Computed values

PtS2 (platinum(IV) sulfide), point defect S_Pt[0] in a sheet, under +2% of biaxial strain in its plane, 36-atom cell
functional: HSE06
ionization potential: 6.1 eV